{"formula": "MgLaCu2Si2", "sg": "C2/m", "xc": "DFT-r2SCAN", "electronic DOS in a window of about ±0.4 eV centered on the Fermi energy [states/eV per atom]": 0.341}
{"formula": "Ca2BiAsO6", "sg": "Cmc2_1", "xc": "DFT-PBEsol", "shear modulus (VRH average) [GPa]": 31.94, "Young's modulus (Voigt–Reuss–Hill average) [GPa]": 83.50, "Poisson's ratio (Hill)": 0.307, "polycrystalline longitudinal elastic wave velocity vl [km s⁻¹]": 4.677, "speed of sound (shear waves, polycrystal) [km s⁻¹]": 2.466, "elastic Debye temperature θD [K]": 336.3}
{"formula": "Ga6NSbP2As2", "sg": "Pm", "xc": "DFT-HSE06", "remark": "doubtful: it includes the strain energy of another functional's geometry", "E_form [eV atom⁻¹]": -0.27}
{"formula": "LaCuZnGa2", "sg": "I-4m2", "case": "neutral Cu vacancy defect, relative to the pure elements, supercell of 25 atoms", "xc": "r2SCAN+SOC", "remark": "doubtful: it includes the strain energy of another functional's geometry", "formation energy E_f [eV]": 1.00}
{"formula": "ordered In2.5Ga0.5N2Sb", "sg": "Cm", "case": "substitutional As impurity at the N site (site 3 of 4), dopant: As, 8.33%", "xc": "DFT (LDA)", "electronic DOS in a window of about ±0.4 eV centered on the Fermi energy [states/eV per atom]": 0.173}
{"formula": "Mg4La2PtAg", "sg": "Amm2", "case": "(010) slab, 6.6 Å thick", "xc": "PET-OMat-S (machine-learned potential)", "surface energy [J/m2]": 0.83}
{"formula": "ordered YAgTe1.5Se0.5", "sg": "P-3m1", "xc": "DFT-r2SCAN", "E_form [eV atom⁻¹]": -1.16}
{"formula": "ordered HgSe0.125S0.375Te0.5", "sg": "C2", "xc": "MACE-MPA-0 (machine-learned potential)", "bulk elastic modulus [GPa]": 36}
{"formula": "samarium oxybromide", "sg": "P4/nmm", "xc": "PBEsol+SOC", "electronic DOS in a window of about ±0.2 eV centered on the Fermi energy [states/eV per atom]": 2.266, "highest spin moment of any atom [μ_B]": 4.986, "largest single-atom μ_orb (magnitude) [μ_B]": 2.258}
{"formula": "HfZr2PtTe8", "sg": "P3m1", "case": "neutral Zr vacancy defect (site 1 of 2), relative to the pure elements, supercell of 36 atoms", "xc": "PET-MAD-S 1.6 (machine-learned potential)", "remark": "doubtful: it includes the strain energy of another functional's geometry", "formation energy E_f [eV]": 4.88}
{"formula": "Ti2TaNi", "sg": "P4/mmm", "case": "(110) slab, 8.4 Å thick", "xc": "SOGGA", "electronic DOS in a window of about ±0.2 eV centered on the Fermi energy [states/eV per atom]": 1.256}
{"formula": "ordered NaBa0.5Sr0.5BO3", "sg": "Cm", "xc": "DFT-PBEsol", "effective mass of electrons [m_e]": 0.52}
{"formula": "Ca4Ag2ZnGa", "sg": "R-3m", "case": "substitutional Cd impurity at the Ag site, 1 of 8 replaced", "xc": "DFT-r2SCAN", "electronic DOS in a window of about ±0.4 eV centered on the Fermi energy [states/eV per atom]": 0.576}
{"formula": "La2SeF2Cl2", "sg": "R-3m", "case": "ultrathin sheet, thickness 1 layer", "xc": "HSE06+D3", "mean distance to the closest neighbouring atom [angstrom]": 2.682, "vertical distance between the top and bottom atoms [angstrom]": 7.648, "cell length a [angstrom]": 4.179}
{"formula": "Fe13Ga3", "sg": "Amm2", "case": "Zn substituting for Ga (next to 12 Fe and 2 Ga), 1 in 6", "xc": "DFT-PBEsol", "substitution energy E_sub [eV]": 0.62}
{"formula": "ordered Ta1.5Nb0.5Mn", "case": "thin (110)-oriented layer, parent-cubic {110} orientation, with a thickness of about 9 Å", "xc": "DFT-HSE06", "calculated bandgap [eV]": 0.00}